## intermetallic W$_{2}$Mo (I4/mmm)
r2SCAN results
volume: 15.8 Å³ per atom

## Sb$_{4}$O$_{5}$F$_{2}$ (P2$_{1}$/c)
r2SCAN+rVV10 results
dE_g/dP: -112 meV/GPa
calculated dE_g/d ln V: 1.90 eV
calculated derivative of the smallest direct gap with respect to ln V: 1.77 eV
bulk modulus under hydrostatic loading: 17.0 GPa

## C16H16N2O4 (P-1)
r2SCAN+rVV10 shifted to the HSE06 gap results
refractive index at 589 nm for light polarized at 42° to a: 1.51
refractive index at 589 nm in a direction 48° from the b axis: 1.99
refractive index at 41° from [001] at a wavelength of 589 nm: 2.03

## intermetallic YScNi$_{2}$ (Fm-3m)
r2SCAN results
unscreened plasma energy of the conduction electrons: 6.18 eV
lowest-energy plasmon: 12.66 eV
plasmonic quality factor −ε$_{1}$/ε$_{2}$ at 633 nm: 0.07
solar absorptance α$_{s}$ (opaque): 41 %
luminous transmittance of a 10 nm thick film: 40 %
interband ε$_{2}$ averaged over 800–2500 nm: 12